formula, case, method, remark, result
amorphous In-Ga-Zn oxide (In:Ga:Zn = 2:1:2), "In atom (bonded to 6 O; 3.89 Å from the defect) at an O vacancy holding two H (charge 0; as two H on metals; the missing O was bonded to 3 In and 1 Zn; nearest metals In at 2.0 Å, Zn at 2.1 Å, In at 2.2 Å, In at 2.3 Å and Zn at 3.6 Å)", HSE06 on r2SCAN geometries, "such values missed their lab check, which had only other elements; a learned potential made the glass", quadrupole coupling C_Q of ¹¹⁵In -326 MHz
"amorphous multicomponent oxide with In, Ga and Zn cations in a mole ratio of 3:2:1", "In atom (bonded to 5 O; 3.85 Å from the defect) at an O vacancy (charge 0; the missing O was bonded to 2 In, 1 Ga and 1 Zn; nearest metals Ga at 1.5 Å, In at 2.1 Å, In at 2.6 Å, Zn at 2.9 Å and Zn at 3.0 Å)", HSE06 on r2SCAN geometries, "such values missed their lab check, which had only other elements; a learned potential made the glass", quadrupole coupling C_Q of ¹¹⁵In 201 MHz
"indium gallium oxide (amorphous, 2 In per 1 Ga)", "In atom (bonded to 6 O; 3.62 Å from the defect) at an O vacancy holding two H (charge 0; as two H on metals; the missing O was bonded to 1 In and 2 Ga; nearest metals Ga at 2.0 Å, Ga at 2.1 Å, In at 2.4 Å, In at 2.9 Å and Ga at 3.6 Å)", HSE06 on r2SCAN geometries, "such values missed their lab check, which had only other elements; a learned potential made the glass; the sign means little, as η is near 1", quadrupole coupling C_Q of ¹¹⁵In -247 MHz
amorphous In2O3, "In atom (bonded to 6 O; 2.44 Å from the defect) at interstitial H (charge -1; as a hydroxyl; nearest metals In at 2.4 Å, In at 2.5 Å, In at 2.7 Å, In at 2.9 Å and In at 2.9 Å)", r2SCAN, "such values missed their lab check, which had only other elements; a learned potential made the glass; it may ionize in a larger cell; metals trap two of the electrons, and in HSE06 such forms are almost never as stable as charge +1; includes a lasting rearrangement of the glass", quadrupole coupling C_Q of ¹¹⁵In 145 MHz; field-gradient asymmetry η 0.88
"indium zinc oxide (amorphous, 1 In per 3 Zn)", "In atom (bonded to 5 O; 3.14 Å from the defect) at an O vacancy (charge +2; the missing O was bonded to 1 In and 3 Zn; nearest metals Zn at 2.3 Å, Zn at 2.3 Å, Zn at 2.5 Å, In at 2.5 Å and Zn at 3.1 Å)", HSE06 on r2SCAN geometries, "such values missed their lab check, which had only other elements; a learned potential made the glass; includes a lasting rearrangement of the glass", quadrupole coupling C_Q of ¹¹⁵In 222 MHz
"amorphous multicomponent oxide with In, Ga and Zn cations in a mole ratio of 1:3:6", "In atom (bonded to 5 O; to 6 O without the defect; 2.59 Å from the defect) at an O vacancy holding two H (charge +2; as one H on metal and a hydroxyl; the missing O was bonded to 3 In and 1 Zn; nearest metals In at 2.2 Å, In at 2.4 Å, Zn at 2.5 Å, In at 3.1 Å and In at 3.2 Å)", LAK on r2SCAN geometries, "such values missed their lab check, which had only other elements; a learned potential made the glass", quadrupole coupling C_Q of ¹¹⁵In 254 MHz
"amorphous multicomponent oxide with In, Ga and Zn cations in a mole ratio of 10:1:1", "In atom (bonded to 6 O at 2.12 to 2.50 Å) (the lower in coupling of 2 such), quenched, defect-free, sample ID 6", r2SCAN with semicore states, "such values missed their lab check, which had only other elements; a learned potential made the glass", quadrupole coupling C_Q of ¹¹⁵In -267 MHz
"amorphous multicomponent oxide with In, Ga and Zn cations in a mole ratio of 5:1:6", "In atom (bonded to 5 O; 3.15 Å from the defect) at interstitial H (charge +1; as a hydroxyl; nearest metals In at 2.6 Å, In at 2.7 Å, In at 2.7 Å, Zn at 2.9 Å and Ga at 2.9 Å)", LAK on r2SCAN geometries, "such values missed their lab check, which had only other elements; a learned potential made the glass; includes a lasting rearrangement of the glass", quadrupole coupling C_Q of ¹¹⁵In 109 MHz
"amorphous multicomponent oxide with In, Ga and Zn cations in a mole ratio of 3:1:1", "In atom (bonded to 5 O; 3.51 Å from the defect) at an O vacancy (charge +2; the missing O was bonded to 2 In and 1 Ga; nearest metals Ga at 2.1 Å, In at 2.2 Å, In at 2.3 Å, In at 3.2 Å and Zn at 3.3 Å)", LAK on r2SCAN geometries, "such values missed their lab check, which had only other elements; a learned potential made the glass; includes a lasting rearrangement of the glass", quadrupole coupling C_Q of ¹¹⁵In -252 MHz
amorphous In-Ga-Zn oxide (In:Ga:Zn = 4:1:1), "In atom (bonded to 6 O and 1 H; to 7 O without the defect; 2.14 Å from the defect) at an O vacancy holding one H (charge -1; as H on metal; the missing O was bonded to 3 In and 1 Zn; nearest metals In at 1.9 Å, Zn at 2.2 Å, In at 2.3 Å, In at 2.5 Å and Ga at 3.2 Å)", HSE06 on r2SCAN geometries, "such values missed their lab check, which had only other elements; a learned potential made the glass; it may ionize in a larger cell; metals trap two of the electrons, and in HSE06 such forms are almost never as stable as charge +1", quadrupole coupling C_Q of ¹¹⁵In -233 MHz
"amorphous multicomponent oxide with In, Ga and Zn cations in a mole ratio of 2:3:1", "In atom (bonded to 5 O; to 6 O without the defect; 2.62 Å from the defect) at an O vacancy (charge 0; the missing O was bonded to 1 In and 2 Ga; nearest metals Ga at 1.7 Å, Ga at 1.8 Å, In at 2.6 Å, In at 3.2 Å and Zn at 3.5 Å)", r2SCAN, "such values missed their lab check, which had only other elements; a learned potential made the glass", quadrupole coupling C_Q of ¹¹⁵In 341 MHz; field-gradient asymmetry η 0.26
amorphous In-Ga-Zn oxide (In:Ga:Zn = 2:1:1), "In atom (bonded to 5 O; 2.74 Å from the defect) at an O vacancy holding two H (charge 0; as two H on metals; the missing O was bonded to 3 In; nearest metals In at 1.9 Å, In at 2.1 Å, In at 2.3 Å, In at 3.1 Å and Ga at 3.4 Å)", LAK on r2SCAN geometries, "such values missed their lab check, which had only other elements; a learned potential made the glass", quadrupole coupling C_Q of ¹¹⁵In -224 MHz
"indium gallium oxide (amorphous, 1 In per 1 Ga)", "In atom (neighbours O at 2.07, 2.09, 2.21, 2.22, 2.26 and 2.47 Å; nearest metal Ga at 2.95 Å; 3.39 Å from the defect) at an O vacancy (charge +2; the missing O was bonded to 1 In and 2 Ga; nearest metals Ga at 1.8 Å, Ga at 2.3 Å, In at 2.5 Å, In at 3.1 Å and In at 3.4 Å)", LAK on r2SCAN geometries, "such values missed their lab check, which had only other elements; a learned potential made the glass", quadrupole coupling C_Q of ¹¹⁵In -282 MHz; field-gradient asymmetry η 0.32
"indium zinc oxide (amorphous, 2 In per 1 Zn)", "In atom (bonded to 5 O; 3.95 Å from the defect) at interstitial H (charge +1; as a hydroxyl; nearest metals Zn at 2.5 Å, In at 2.6 Å, In at 2.7 Å, In at 3.1 Å and Zn at 3.1 Å)", HSE06 on r2SCAN geometries, "such values missed their lab check, which had only other elements; a learned potential made the glass; includes a lasting rearrangement of the glass", quadrupole coupling C_Q of ¹¹⁵In 265 MHz
"amorphous multicomponent oxide with In, Ga and Zn cations in a mole ratio of 2:1:3", "In atom (neighbours O at 2.10, 2.16, 2.19 and 2.20 Å; H at 1.80 Å; nearest metal Zn at 3.10 Å; 1.8 Å from the defect) at an O vacancy with one H 3.7 Å away (charge +1; as H on metal; the missing O was bonded to 3 In and 2 Zn; the metals nearest to the vacant site are Zn at 2.2 Å, In at 2.2 Å, In at 2.3 Å, In at 2.5 Å and Zn at 2.5 Å)", HSE06 on r2SCAN geometries, "such values missed their lab check, which had only other elements; a learned potential made the glass; the sign means little, as η is near 1", quadrupole coupling C_Q of ¹¹⁵In -238 MHz; field-gradient asymmetry η 0.97
"indium gallium oxide (amorphous, 1 In per 2 Ga)", "In atom (bonded to 6 O at 2.12 to 2.36 Å), quenched, defect-free, sample ID 6", LAK on r2SCAN geometries, "such values missed their lab check, which had only other elements; a learned potential made the glass", quadrupole coupling C_Q of ¹¹⁵In -145 MHz